Simulation summary

compound	symmetry	method	volume per atom [Å³ per atom]
CuWMoAl	F-43m, #216	PBE	15